Relaxed structures from a DFT study of one Nb atom on free-standing monolayer 1H-MoS2 with Nb in place of one Mo

They can include metastable forms and reference structures, such as a clean host or a free molecule. Learned potentials proposed many of the starting structures, and made any amorphous part.

A slab (Mo26Nb2S54), relaxed in r2SCAN+rVV10:
82
Lattice="14.2758 8.2421 0 -14.2758 8.2421 0 0 0 17" pbc="T T F"
S 3.167 1.831 6.406
S -7.94 4.583 6.363
S -4.757 4.593 6.384
S 1.585 4.584 6.402
S 4.766 4.584 6.375
S 7.946 4.59 6.384
S -12.688 7.325 6.437
S -9.525 7.334 6.38
S -6.348 7.331 6.36
S -3.169 7.311 6.379
S -0.002 7.306 6.384
S 3.175 7.328 6.365
S 6.359 7.33 6.379
S -7.929 10.081 6.367
S -4.76 10.07 6.365
S -1.588 10.064 6.374
S 1.581 10.067 6.367
S 4.752 10.073 6.36
S 7.919 10.064 6.384
S -3.178 12.819 6.401
S -0.003 12.825 6.406
S 3.161 12.823 6.38
S -3.174 1.832 6.493
S -0.017 1.85 6.499
S -1.585 4.544 6.453
S 9.548 7.342 6.454
S 12.664 7.332 6.499
Mo -9.517 5.494 7.929
Mo -6.359 5.508 7.923
Mo 3.186 5.512 7.935
Mo 6.349 5.498 7.935
Mo -7.925 8.246 7.923
Mo -4.762 8.24 7.922
Mo -1.587 8.236 7.935
Mo 1.588 8.24 7.927
Mo 4.758 8.245 7.923
Mo -9.501 10.996 7.936
Mo -6.342 10.988 7.927
Mo -3.181 10.968 7.935
Mo 0.002 10.971 7.935
Mo 3.172 10.981 7.923
Mo 6.326 10.993 7.923
Mo -4.825 2.785 7.956
Mo 1.635 2.786 7.986
Mo -3.183 5.505 7.961
Mo 0.009 5.503 7.968
Mo -11.077 8.242 7.97
Mo 7.916 8.245 7.961
Mo -4.762 13.724 7.968
Mo -1.596 13.673 7.985
Mo 1.599 13.713 7.97
Mo -1.616 2.746 8.053
Nb -14.26 8.233 8.078
Mo 11.089 8.268 8.053
S -7.94 4.583 9.48
S -4.803 4.627 9.507
S -1.595 4.627 9.544
S 1.629 4.636 9.521
S 4.771 4.588 9.49
S -9.482 7.318 9.497
S -6.349 7.335 9.48
S -3.182 7.344 9.496
S 0.005 7.346 9.5
S 3.18 7.342 9.485
S 6.324 7.324 9.496
S 9.471 7.309 9.544
S -11.041 10.082 9.518
S -7.917 10.073 9.484
S -4.769 10.058 9.484
S -1.588 10.057 9.49
S 1.593 10.061 9.484
S 4.748 10.072 9.48
S 7.867 10.087 9.507
S -6.36 12.806 9.5
S -3.201 12.755 9.52
S 0.023 12.762 9.517
S 3.196 12.794 9.496
S -3.371 1.946 9.648
S -12.594 7.27 9.575
S 0.195 1.941 9.725
S -1.584 15.344 9.724
Nb -1.625 0.938 10.64

A slab (Mo26Nb2S54, net moment 2 μB), relaxed in r2SCAN+rVV10:
82
Lattice="14.2758 8.2421 0 -14.2758 8.2421 0 0 0 17" pbc="T T F"
S 3.168 1.837 6.209
S -0.012 1.881 6.235
S -7.921 4.58 6.198
S -4.753 4.578 6.22
S 1.593 4.594 6.205
S 4.756 4.581 6.192
S -12.661 7.309 6.182
S -9.511 7.326 6.194
S -6.342 7.317 6.198
S -3.174 7.319 6.206
S 0.002 7.329 6.199
S 3.176 7.332 6.189
S 6.347 7.327 6.189
S 9.509 7.321 6.2
S 12.65 7.304 6.191
S -7.935 10.069 6.189
S -4.764 10.066 6.187
S -1.588 10.068 6.191
S 1.588 10.078 6.185
S 4.767 10.075 6.185
S 7.939 10.078 6.205
S -6.351 12.815 6.186
S -3.18 12.809 6.191
S -0.003 12.821 6.196
S 3.183 12.816 6.187
S -3.164 1.833 6.264
S -1.587 4.574 6.26
Mo -9.512 5.491 7.75
Mo 6.344 5.494 7.745
Mo 4.762 8.246 7.744
Mo 1.593 8.254 7.747
Mo -6.349 10.984 7.743
Mo -3.181 10.98 7.746
Mo 0 10.987 7.745
Mo 3.18 10.987 7.742
Mo -4.77 13.721 7.749
Mo 1.599 13.716 7.75
Mo 4.765 2.75 7.751
Mo -1.604 2.765 7.814
Mo 1.613 2.792 7.776
Mo -6.346 5.496 7.767
Mo -3.186 5.51 7.786
Mo 0.025 5.519 7.774
Mo 3.182 5.51 7.757
Mo -11.086 8.241 7.758
Mo -7.927 8.239 7.75
Mo -4.763 8.245 7.753
Mo -1.586 8.246 7.757
Mo 7.922 8.236 7.756
Mo 11.074 8.214 7.783
Mo 6.342 10.989 7.752
Mo 9.501 10.995 7.783
Mo -1.6 13.713 7.758
Nb -0.005 16.454 7.772
S 0.038 1.846 9.35
S -4.772 4.587 9.338
S 1.614 4.613 9.331
S 4.768 4.583 9.307
S -9.504 7.321 9.31
S -6.348 7.333 9.314
S 3.181 7.344 9.306
S 6.337 7.322 9.305
S 9.481 7.291 9.319
S -3.182 7.359 9.321
S 0.016 7.363 9.316
S -11.079 10.074 9.312
S -7.927 10.072 9.305
S -4.767 10.076 9.305
S -1.587 10.079 9.305
S 1.592 10.082 9.3
S 4.756 10.072 9.303
S 7.902 10.065 9.319
S -6.355 12.81 9.302
S -3.187 12.799 9.308
S 0.004 12.81 9.303
S 3.183 12.807 9.305
S 6.338 12.818 9.312
S -1.625 15.522 9.347
S 1.634 15.528 9.334
S -1.57 4.71 9.426
S 11.003 10 9.413
Nb -1.628 2.765 10.818

A slab (Mo26Nb2S54, net moment 2 μB), relaxed in r2SCAN+rVV10:
82
Lattice="14.2758 8.2421 0 -14.2758 8.2421 0 0 0 17" pbc="T T F"
S -0.001 1.841 6.206
S -4.762 4.552 6.184
S -1.594 4.567 6.183
S 1.591 4.567 6.183
S 4.759 4.552 6.184
S -9.521 7.307 6.196
S -6.349 7.3 6.177
S -3.177 7.306 6.172
S -0.002 7.305 6.173
S 3.174 7.307 6.172
S 6.345 7.301 6.177
S 9.518 7.307 6.196
S -11.104 10.048 6.203
S -4.766 10.049 6.174
S -1.589 10.049 6.177
S 1.586 10.049 6.177
S 4.763 10.049 6.174
S 11.101 10.048 6.204
S -7.936 10.051 6.185
S 7.933 10.051 6.185
S -6.343 12.8 6.183
S -3.175 12.792 6.188
S -0.001 12.787 6.191
S 3.171 12.792 6.189
S 6.339 12.8 6.183
S -1.606 15.53 6.217
S 1.603 15.53 6.217
Mo -6.347 5.472 7.737
Mo -3.179 5.485 7.736
Mo -0.001 5.484 7.738
Mo 3.176 5.485 7.736
Mo 6.344 5.472 7.737
Mo -7.923 8.218 7.741
Mo -4.762 8.219 7.731
Mo -1.59 8.219 7.73
Mo 1.586 8.219 7.73
Mo 4.759 8.219 7.731
Mo 7.919 8.218 7.741
Mo -6.346 10.966 7.737
Mo -3.182 10.954 7.735
Mo -0.002 10.953 7.742
Mo 3.179 10.954 7.735
Mo 6.343 10.966 7.737
Mo -4.762 13.711 7.747
Mo 4.759 13.711 7.747
Mo -1.606 2.761 7.76
Mo 1.604 2.761 7.759
Mo -11.084 8.232 7.773
Mo 11.08 8.231 7.773
Mo -9.514 10.97 7.75
Mo 9.511 10.969 7.751
Mo -1.582 13.669 7.755
Mo 1.578 13.669 7.756
Nb -0.002 16.473 7.782
S -4.764 4.566 9.297
S -1.599 4.598 9.303
S 1.596 4.598 9.303
S 4.761 4.566 9.296
S -9.487 7.3 9.307
S -6.338 7.302 9.294
S -3.177 7.313 9.289
S -0.001 7.313 9.289
S 3.174 7.313 9.289
S 6.335 7.301 9.294
S 9.484 7.3 9.307
S -4.766 10.043 9.292
S -1.593 10.038 9.292
S 1.59 10.038 9.292
S 4.762 10.043 9.292
S -11.096 10.07 9.316
S -7.923 10.051 9.298
S 7.92 10.051 9.299
S 11.093 10.07 9.316
S -6.35 12.795 9.296
S -3.189 12.766 9.3
S -0.002 12.763 9.314
S 3.185 12.766 9.301
S 6.347 12.795 9.296
S -0.001 1.94 9.386
S -1.671 15.475 9.391
S 1.667 15.477 9.391
Nb -0.003 0.005 10.828

A slab (Mo26Nb2S54, net moment 2 μB), relaxed in r2SCAN+rVV10:
82
Lattice="14.2758 8.2421 0 -14.2758 8.2421 0 0 0 17" pbc="T T F"
S -3.17 1.831 6.143
S 3.178 1.835 6.147
S 0.008 1.861 6.132
S -7.932 4.584 6.121
S -4.757 4.576 6.125
S -1.584 4.582 6.129
S 1.595 4.585 6.133
S 4.766 4.582 6.143
S -12.661 7.32 6.131
S -9.508 7.332 6.132
S -6.345 7.324 6.125
S -3.173 7.324 6.122
S 0.003 7.324 6.121
S 3.169 7.329 6.125
S 6.332 7.324 6.134
S -7.925 10.08 6.143
S -4.767 10.066 6.135
S -1.586 10.066 6.126
S 1.584 10.078 6.125
S 4.756 10.075 6.122
S 7.924 10.079 6.126
S 0.001 12.825 6.142
S 3.176 12.823 6.129
S 7.937 4.584 6.16
S 9.498 7.327 6.162
S 12.661 7.311 6.154
S -3.182 12.806 6.162
Nb 0.017 0.01 7.727
Mo -4.763 2.751 7.689
Mo -1.591 2.766 7.698
Mo 1.599 2.768 7.701
Mo 4.763 2.751 7.7
Mo -9.51 5.496 7.684
Mo -6.344 5.493 7.68
Mo -3.172 5.498 7.681
Mo 0.004 5.501 7.685
Mo 3.174 5.506 7.69
Mo 6.342 5.499 7.707
Mo 9.507 5.49 7.715
Mo -11.079 8.244 7.701
Mo -7.921 8.239 7.69
Mo -4.76 8.231 7.685
Mo -1.583 8.234 7.68
Mo 1.584 8.245 7.68
Mo 4.747 8.247 7.685
Mo 7.893 8.263 7.69
Mo 11.078 8.261 7.707
Mo -3.174 10.948 7.692
Mo -6.343 10.987 7.707
Mo 0.001 10.985 7.689
Mo 3.175 10.989 7.681
Mo 6.339 10.998 7.68
Mo -1.582 13.707 7.706
Mo 1.6 13.724 7.698
S -7.929 4.582 9.239
S -4.759 4.584 9.239
S -1.588 4.598 9.245
S 1.591 4.599 9.25
S -9.497 7.322 9.249
S -6.34 7.315 9.243
S -3.17 7.321 9.239
S 0.003 7.328 9.239
S 3.164 7.337 9.243
S -1.575 10.046 9.243
S 1.59 10.072 9.239
S 4.755 10.08 9.238
S 7.912 10.098 9.243
S 3.188 12.811 9.245
S 3.179 1.836 9.254
S -3.175 1.858 9.254
S 0.008 1.893 9.282
S 4.752 4.584 9.255
S 7.923 4.576 9.275
S -12.633 7.303 9.282
S 6.316 7.34 9.251
S 12.65 7.304 9.31
S 9.471 7.38 9.286
S -4.762 10.044 9.252
S -7.93 10.067 9.255
S -3.148 12.756 9.283
S 0.022 12.806 9.253
Nb -3.288 14.583 10.879

A slab (Mo26Nb2S54, net moment 2 μB), relaxed in r2SCAN+rVV10:
82
Lattice="14.2758 8.2421 0 -14.2758 8.2421 0 0 0 17" pbc="T T F"
S 9.465 7.301 6.149
S -3.221 12.789 6.149
S 3.151 1.82 6.192
S -3.151 1.859 6.174
S -4.762 4.568 6.172
S -1.589 4.571 6.186
S 1.572 4.569 6.179
S 4.74 4.574 6.164
S 7.907 4.566 6.157
S -9.533 7.319 6.18
S -6.352 7.31 6.161
S -3.179 7.317 6.164
S -0.01 7.324 6.169
S 3.154 7.329 6.161
S 6.327 7.332 6.162
S 12.675 7.319 6.231
S -7.945 10.062 6.164
S -4.763 10.056 6.162
S -1.599 10.073 6.17
S 1.575 10.077 6.172
S 4.747 10.074 6.164
S 7.923 10.064 6.17
S 0.034 12.827 6.174
S 3.164 12.823 6.186
S 6.337 12.815 6.169
S -0.016 1.779 6.275
S 1.532 15.582 6.275
Mo 4.752 2.744 7.727
Mo -6.348 5.483 7.725
Mo -3.181 5.496 7.73
Mo -0.009 5.502 7.736
Mo 3.161 5.503 7.722
Mo 6.328 5.492 7.716
Mo 9.482 5.475 7.714
Mo -7.93 8.229 7.722
Mo -4.769 8.227 7.719
Mo -1.597 8.238 7.724
Mo 1.574 8.246 7.725
Mo 4.74 8.242 7.719
Mo 7.902 8.244 7.729
Mo 11.026 8.234 7.685
Mo -6.356 10.977 7.716
Mo -3.186 10.965 7.729
Mo -0.012 10.99 7.729
Mo 3.169 10.982 7.73
Mo 6.336 10.983 7.724
Mo 9.511 10.98 7.729
Mo -1.632 13.675 7.686
Mo 4.76 13.726 7.736
Mo -1.598 2.771 7.774
Mo 1.595 2.764 7.761
Mo -11.085 8.243 7.761
Mo 1.6 13.715 7.774
Nb 14.203 8.201 7.958
S 3.187 1.841 9.307
S -4.764 4.569 9.285
S -1.601 4.615 9.305
S 1.589 4.61 9.296
S 4.748 4.582 9.276
S 7.901 4.562 9.272
S -9.49 7.315 9.296
S -6.348 7.312 9.279
S -3.184 7.325 9.282
S -0.009 7.334 9.284
S 3.158 7.331 9.279
S 6.311 7.322 9.275
S 9.454 7.293 9.337
S -4.78 10.048 9.275
S 11.101 10.043 9.289
S -7.934 10.064 9.276
S -1.591 10.057 9.282
S 1.574 10.075 9.285
S 4.751 10.065 9.282
S 7.913 10.078 9.282
S -3.233 12.785 9.338
S -0.028 12.835 9.289
S 3.195 12.791 9.305
S 6.347 12.81 9.284
S 0.006 1.965 9.366
S -12.571 7.266 9.366
Nb 11.862 6.85 9.803
S 13.515 7.803 10.851

A slab (Mo26Nb2S54), relaxed in r2SCAN+rVV10:
82
Lattice="14.2758 8.2421 0 -14.2758 8.2421 0 0 0 17" pbc="T T F"
S -0.006 1.833 6.439
S 3.164 1.827 6.408
S -4.773 4.577 6.368
S -1.596 4.568 6.381
S 1.583 4.568 6.381
S 4.76 4.577 6.368
S 7.942 4.587 6.385
S -9.52 7.322 6.403
S -6.348 7.328 6.367
S -3.182 7.321 6.361
S -0.007 7.316 6.364
S 3.169 7.321 6.361
S 6.335 7.328 6.367
S 9.507 7.322 6.403
S -7.929 10.077 6.376
S -4.754 10.084 6.38
S -1.607 10.068 6.385
S 1.594 10.068 6.384
S 4.741 10.084 6.38
S 7.916 10.077 6.376
S 11.1 10.069 6.408
S 6.321 12.829 6.385
S -3.15 12.841 6.454
S -0.006 12.818 6.492
S 3.137 12.841 6.454
S -1.599 15.544 6.5
S 1.586 15.544 6.5
Mo -4.779 2.758 7.937
Mo 4.767 2.758 7.937
Mo -6.351 5.498 7.928
Mo -3.186 5.498 7.924
Mo -0.007 5.496 7.93
Mo 3.173 5.498 7.924
Mo 6.339 5.498 7.928
Mo -7.915 8.246 7.936
Mo -4.762 8.24 7.924
Mo -1.598 8.224 7.925
Mo 1.585 8.223 7.925
Mo 4.749 8.24 7.923
Mo 7.902 8.246 7.936
Mo -6.346 10.991 7.936
Mo 6.333 10.991 7.936
Mo -1.606 2.771 7.971
Mo 1.594 2.771 7.971
Mo -9.511 5.498 7.969
Mo 9.498 5.498 7.969
Mo -11.051 8.265 7.987
Mo 11.038 8.264 7.987
Mo -0.006 10.913 7.957
Mo -3.183 10.975 7.962
Mo 3.17 10.975 7.962
Nb -0.007 0.018 8.08
Mo -1.574 13.71 8.053
Mo 1.561 13.71 8.053
S -3.218 1.881 9.519
S 3.205 1.881 9.519
S -7.918 4.573 9.501
S -4.772 4.591 9.485
S -1.604 4.613 9.498
S 1.591 4.613 9.498
S 4.759 4.591 9.485
S 7.905 4.573 9.501
S -9.452 7.334 9.522
S -6.333 7.325 9.486
S -3.185 7.318 9.481
S -0.007 7.317 9.481
S 3.172 7.318 9.481
S 6.32 7.326 9.486
S 9.439 7.334 9.522
S -1.612 10.012 9.507
S 1.6 10.012 9.507
S -7.922 10.08 9.491
S -4.776 10.057 9.497
S 4.763 10.057 9.497
S 7.91 10.08 9.491
S -3.215 12.79 9.544
S 3.203 12.79 9.544
S -0.006 1.943 9.576
S -0.006 12.594 9.647
S -12.502 7.442 9.728
S 12.489 7.443 9.728
Nb -0.007 14.611 10.639

A slab (Mo26Nb2S54, net moment 2 μB), relaxed in r2SCAN+rVV10:
82
Lattice="14.2758 8.2421 0 -14.2758 8.2421 0 0 0 17" pbc="T T F"
S 12.669 7.634 6.766
S -4.994 9.967 6.828
S 1.843 9.969 6.83
S 3.152 1.866 6.943
S -3.18 1.965 6.935
S 0.022 2.002 6.909
S -7.919 4.583 6.933
S -4.759 4.637 6.933
S 1.612 4.647 6.933
S 4.77 4.587 6.933
S 7.911 4.592 6.948
S -1.578 4.663 6.94
S -9.517 7.33 6.937
S -6.398 7.298 6.933
S 3.255 7.305 6.933
S 6.381 7.335 6.939
S -12.637 7.369 6.924
S -3.181 7.359 6.946
S 0.032 7.361 6.947
S 9.521 7.384 6.946
S -8.015 10.071 6.933
S -1.577 10.081 6.944
S 4.867 10.071 6.931
S 7.971 10.108 6.936
S -3.239 12.801 6.952
S 0.079 12.8 6.954
S 3.213 12.83 6.951
Nb 0.059 0.16 8.499
Mo -4.752 2.83 8.499
Mo 1.599 2.845 8.499
Mo 4.725 2.766 8.499
Mo -1.587 2.855 8.499
Mo -9.489 5.499 8.499
Mo -6.359 5.5 8.499
Mo 3.213 5.509 8.499
Mo 6.344 5.503 8.499
Mo -3.179 5.55 8.499
Mo 0.028 5.551 8.499
Mo 9.47 5.558 8.499
Mo -7.96 8.242 8.499
Mo -4.84 8.214 8.499
Mo -1.576 8.234 8.499
Mo 1.693 8.218 8.499
Mo 4.821 8.246 8.499
Mo -11.081 8.272 8.499
Mo 7.951 8.279 8.499
Mo 11.071 8.403 8.499
Mo -3.629 10.758 8.499
Mo 0.475 10.763 8.499
Mo -6.445 10.962 8.499
Mo 3.298 10.957 8.499
Mo 6.402 11.005 8.499
Mo -1.58 11.94 8.498
Mo 1.649 13.799 8.499
Nb -1.586 14.326 8.501
S 7.911 4.592 10.05
S -3.239 12.8 10.046
S 0.078 12.8 10.044
S 3.213 12.83 10.047
S 3.152 1.866 10.055
S -3.18 1.965 10.064
S 0.022 2.002 10.089
S -7.919 4.583 10.066
S -4.758 4.637 10.065
S 1.612 4.647 10.065
S 4.77 4.587 10.065
S -1.578 4.663 10.059
S -9.517 7.33 10.061
S -6.398 7.298 10.065
S 3.255 7.305 10.065
S 6.381 7.335 10.059
S -12.637 7.369 10.074
S -3.181 7.359 10.052
S 0.032 7.361 10.051
S 9.521 7.384 10.053
S -8.015 10.071 10.065
S -1.577 10.081 10.053
S 4.867 10.071 10.067
S 7.971 10.108 10.062
S 12.668 7.635 10.234
S -4.993 9.967 10.17
S 1.842 9.969 10.168

A slab (Mo26Nb2S54, net moment 2 μB), relaxed in r2SCAN+rVV10:
82
Lattice="14.2758 8.2421 0 -14.2758 8.2421 0 0 0 17" pbc="T T F"
S 12.019 7.521 5.892
Nb -0.791 15.122 7.347
S -3.139 1.817 7.925
S -0.032 1.835 7.929
S 3.175 1.851 7.913
S -7.922 4.579 7.907
S -4.746 4.569 7.915
S -1.588 4.573 7.927
S 1.586 4.58 7.912
S 4.767 4.583 7.906
S 7.94 4.585 7.91
S -12.673 7.321 7.862
S -9.5 7.332 7.905
S -6.332 7.321 7.907
S -3.169 7.32 7.913
S 0.001 7.317 7.91
S 3.182 7.325 7.903
S 6.36 7.327 7.905
S 9.548 7.33 7.926
S -7.921 10.077 7.906
S -4.753 10.076 7.909
S -1.6 10.058 7.91
S 1.59 10.06 7.904
S 4.767 10.072 7.904
S 7.943 10.071 7.91
S -3.165 12.836 7.928
S 0.018 12.813 7.858
S 3.18 12.817 7.906
Mo -1.596 2.751 9.498
Mo 1.594 2.764 9.479
Mo 4.767 2.751 9.462
Mo -9.513 5.497 9.46
Mo -6.337 5.491 9.465
Mo -3.171 5.497 9.475
Mo 0.004 5.496 9.474
Mo 3.179 5.5 9.462
Mo 6.352 5.498 9.462
Mo 9.527 5.5 9.471
Mo -7.918 8.242 9.46
Mo -4.754 8.241 9.465
Mo -1.584 8.238 9.468
Mo 1.592 8.237 9.46
Mo 4.768 8.241 9.46
Mo 7.94 8.243 9.469
Mo 11.164 8.231 9.46
Mo -11.084 8.255 9.459
Mo -6.339 10.991 9.465
Mo -3.175 10.984 9.476
Mo -0.007 10.974 9.454
Mo 3.176 10.986 9.457
Mo 6.351 10.989 9.463
Mo 9.526 10.978 9.473
Mo -1.59 13.693 9.525
Mo 1.597 13.719 9.471
Nb -0.025 0.038 9.594
S -7.928 4.579 11.018
S -4.756 4.572 11.027
S -1.59 4.596 11.04
S 1.603 4.597 11.028
S 4.767 4.582 11.018
S 7.933 4.584 11.02
S -9.506 7.335 11.016
S -6.339 7.323 11.021
S -3.171 7.33 11.028
S 0.008 7.329 11.025
S 3.182 7.329 11.018
S 6.353 7.327 11.021
S 9.548 7.343 11.015
S 11.097 10.033 11.033
S -11.091 10.073 11.018
S -7.924 10.074 11.019
S -4.763 10.067 11.025
S -1.577 10.069 11.023
S 1.582 10.068 11.013
S 4.763 10.072 11.016
S 7.934 10.071 11.024
S 0.028 12.794 11.03
S 3.183 12.812 11.018
S 0.011 1.914 11.108
S -12.63 7.292 11.064
S -3.212 12.801 11.056
S -1.631 15.519 11.091

A slab (Mo26Nb2S54, net moment 2 μB), relaxed in r2SCAN+rVV10:
82
Lattice="14.2758 8.2421 0 -14.2758 8.2421 0 0 0 17" pbc="T T F"
S -2.069 15.17 6.438
S 0.085 2.376 6.684
S -3.043 1.769 6.801
S 9.282 7.192 6.796
S -4.75 4.578 6.857
S -1.596 4.761 6.873
S 6.259 7.251 6.94
S -3.192 7.392 6.918
S 0 7.401 6.932
S 7.922 10.026 6.853
S -1.609 10.094 6.945
S 1.583 10.086 6.942
S 4.756 10.051 6.908
S -3.285 12.687 6.912
S 0.068 12.815 6.937
S 6.35 12.802 6.913
S 4.706 4.495 7.04
S 1.627 4.701 6.983
S -9.492 7.292 7.012
S -6.351 7.326 6.953
S 3.159 7.336 6.965
S -8.018 10.048 7.05
S -4.831 10.062 6.969
S -6.455 12.733 6.966
S 3.166 12.848 7.012
S -11.165 9.975 7.187
S -12.802 7.468 7.418
Nb 13.527 8.574 7.406
Mo 10.906 8.064 8.258
Mo -1.618 13.669 8.349
Mo -1.542 2.945 8.394
Mo -3.198 5.546 8.441
Mo 7.878 8.193 8.437
Mo 9.552 10.947 8.359
Mo 6.372 10.952 8.44
Mo 9.425 5.445 8.458
Mo -6.317 5.452 8.458
Mo 6.296 5.453 8.548
Mo -0.01 5.609 8.504
Mo -4.768 8.242 8.508
Mo 4.747 8.244 8.498
Mo -1.597 8.278 8.494
Mo 1.576 8.278 8.511
Mo -3.222 10.957 8.512
Mo -0.011 11.001 8.501
Mo 3.2 10.958 8.491
Mo 4.829 13.688 8.545
Mo 1.523 2.95 8.616
Mo 3.177 5.547 8.566
Mo -7.9 8.193 8.568
Mo -9.572 10.947 8.648
Mo -6.394 10.952 8.565
Mo 1.595 13.671 8.648
Mo -10.927 8.063 8.745
S 12.783 7.465 9.58
Nb -13.548 8.582 9.594
S 11.143 9.972 9.821
S -4.728 4.494 9.968
S -1.648 4.7 10.024
S -3.18 7.335 10.042
S 9.472 7.291 9.992
S 7.996 10.048 9.956
S 4.808 10.064 10.036
S 6.432 12.734 10.039
S -3.186 12.848 9.989
S 1.576 4.765 10.137
S -6.281 7.25 10.066
S 6.33 7.327 10.053
S -0.021 7.403 10.074
S 3.171 7.395 10.088
S -4.777 10.05 10.096
S -1.604 10.087 10.062
S 1.586 10.097 10.059
S 3.26 12.69 10.089
S -6.371 12.802 10.091
S -0.09 12.817 10.062
S 3.024 1.768 10.205
S 4.729 4.579 10.15
S -9.305 7.191 10.209
S -7.942 10.026 10.153
S -0.104 2.379 10.327
S 2.041 15.172 10.562

A slab (Mo26Nb2S54, net moment 4 μB), relaxed in r2SCAN+rVV10:
82
Lattice="14.2758 8.2421 0 -14.2758 8.2421 0 0 0 17" pbc="T T F"
Nb -1.592 13.708 6.182
S 12.647 7.37 7.65
S -3.306 12.787 7.574
S 0.103 12.789 7.588
S -3.196 1.87 7.687
S 0 1.911 7.666
S 3.168 1.858 7.697
S -7.928 4.594 7.698
S -4.771 4.601 7.695
S -1.6 4.61 7.69
S 1.581 4.613 7.696
S 4.737 4.597 7.7
S 7.88 4.592 7.684
S -12.641 7.334 7.653
S -9.502 7.342 7.692
S -6.354 7.336 7.695
S -3.188 7.338 7.686
S -0.006 7.34 7.688
S 3.163 7.343 7.697
S 6.313 7.343 7.694
S 9.462 7.35 7.668
S -7.947 10.088 7.696
S -4.794 10.067 7.679
S -1.598 10.076 7.662
S 1.596 10.07 7.682
S 4.755 10.087 7.695
S 7.911 10.098 7.693
S 3.21 12.825 7.681
Nb 0.017 0.029 9.228
Mo -4.775 2.769 9.248
Mo -1.606 2.781 9.241
Mo -3.184 5.518 9.25
Mo 9.472 5.522 9.226
Mo -11.087 8.26 9.242
Mo -4.771 8.254 9.247
Mo -1.598 8.259 9.233
Mo 1.577 8.258 9.249
Mo 7.901 8.26 9.242
Mo 11.04 8.26 9.224
Mo -6.36 11.005 9.243
Mo -3.192 10.988 9.214
Mo -0.009 10.99 9.218
Mo 3.17 11.003 9.245
Mo -1.603 13.73 9.186
Mo 1.614 13.743 9.218
Mo 1.586 2.787 9.25
Mo 4.749 2.767 9.255
Mo -9.51 5.51 9.252
Mo -6.35 5.511 9.257
Mo -0.012 5.519 9.25
Mo 3.159 5.521 9.258
Mo 6.319 5.513 9.253
Mo -7.93 8.257 9.254
Mo 4.742 8.261 9.256
Mo 6.335 11.007 9.255
S -3.18 12.84 10.74
S -0.017 12.845 10.737
S -3.186 1.842 10.79
S 3.162 1.847 10.804
S -0.011 1.883 10.818
S -7.934 4.594 10.814
S -4.764 4.595 10.81
S -1.6 4.602 10.806
S 1.574 4.608 10.813
S 4.742 4.597 10.815
S 7.916 4.597 10.801
S -12.662 7.321 10.81
S -9.515 7.344 10.809
S -6.347 7.343 10.813
S 6.327 7.345 10.811
S 9.489 7.343 10.795
S 12.641 7.309 10.765
S -3.178 7.35 10.802
S -0.018 7.352 10.803
S 3.156 7.351 10.815
S -7.937 10.092 10.809
S -4.764 10.093 10.794
S -1.6 10.097 10.78
S 1.567 10.097 10.795
S 4.746 10.093 10.811
S 7.919 10.088 10.807
S 3.17 12.834 10.8

A slab (Mo26Nb2S54, net moment 2 μB), relaxed in r2SCAN+rVV10:
82
Lattice="14.2758 8.2421 0 -14.2758 8.2421 0 0 0 17" pbc="T T F"
S 0.017 1.906 5.894
S -3.206 12.792 5.945
S -1.624 15.512 5.911
S 1.651 15.526 5.938
S -4.751 4.563 5.975
S -1.585 4.587 5.962
S 1.608 4.589 5.973
S 4.772 4.574 5.983
S -9.501 7.327 5.986
S -6.334 7.315 5.981
S -3.166 7.321 5.974
S 0.013 7.321 5.976
S 3.188 7.322 5.983
S 6.359 7.319 5.98
S 9.554 7.335 5.986
S 11.103 10.025 5.97
S -11.085 10.065 5.983
S -7.919 10.066 5.983
S -4.757 10.059 5.976
S -1.572 10.061 5.978
S 1.588 10.06 5.988
S 4.768 10.064 5.986
S 7.94 10.063 5.978
S -6.338 12.818 5.981
S 0.033 12.786 5.971
S 3.189 12.804 5.984
S 6.353 12.813 5.984
Nb -0.018 0.03 7.411
Mo -1.59 2.743 7.505
Mo 1.6 2.756 7.522
Mo -9.508 5.489 7.542
Mo -6.332 5.482 7.537
Mo -3.165 5.489 7.527
Mo 0.01 5.488 7.527
Mo 3.185 5.492 7.539
Mo 6.357 5.49 7.539
Mo -11.08 8.248 7.543
Mo -7.913 8.234 7.542
Mo -4.749 8.233 7.536
Mo -1.578 8.229 7.533
Mo 1.598 8.229 7.541
Mo 4.774 8.233 7.541
Mo 7.946 8.235 7.533
Mo 11.17 8.221 7.542
Mo -9.503 10.985 7.54
Mo -6.334 10.982 7.537
Mo -3.169 10.975 7.526
Mo -0.002 10.965 7.546
Mo 3.181 10.978 7.544
Mo 6.357 10.981 7.539
Mo 9.531 10.97 7.529
Mo -4.744 13.734 7.531
Mo -1.585 13.685 7.476
Mo 1.602 13.711 7.531
S -3.133 1.809 9.076
S -0.025 1.828 9.073
S 3.18 1.844 9.088
S -7.917 4.57 9.095
S -4.741 4.561 9.087
S -1.583 4.565 9.074
S 1.592 4.573 9.089
S 4.772 4.575 9.095
S -9.495 7.324 9.097
S -6.327 7.313 9.096
S -3.164 7.312 9.089
S 0.007 7.31 9.09
S 3.187 7.317 9.098
S 6.365 7.319 9.097
S 9.553 7.321 9.076
S -1.594 10.05 9.092
S -7.916 10.069 9.096
S -4.748 10.067 9.093
S 1.596 10.052 9.097
S 4.773 10.064 9.098
S 7.948 10.063 9.092
S -6.33 12.819 9.091
S -3.16 12.828 9.074
S 0.024 12.803 9.142
S 3.185 12.809 9.096
S 1.607 15.554 9.14
Nb -0.787 15.11 9.656
S 12.025 7.522 11.106
